Computed values

| formula | case | theory | Hirshfeld partial charge on Ru in the reaction product [e] |
|---|---|---|---|
| gas-phase oxidative addition Ru(cod)(CO)2 + HCl → RuH(cod)Cl(CO)2 | cod: 1,5-cyclooctadiene | ωB97X-D3(BJ) | 0.30 |